| Crystal | Space group | System | Functional | Volume [Å³/atom] |
|---|---|---|---|---|
| MgIr3V2 | P4/mmm | - | LAK | 14.4 |
| NiV3Ti2 | R-3m | - | DFT (PBEsol) | 13.8 |
| AlGa3InAs2Sb3 | Cm | at a pressure of 1.5 GPa | DFT (PBEsol) | 26.5 |
| AuPdTi | I4mm | -0.5% (110) biaxial strain | HSE06 hybrid DFT | 15.8 |